Q: What does SCAN give for Y2Sc2SeS3 [Pm] (remark: doubtful: it includes the strain energy of another functional's geometry)?
A: The alloy formation enthalpy from the R3m parent compounds YScSe₂ and YScS₂ is 30.74 meV atom⁻¹.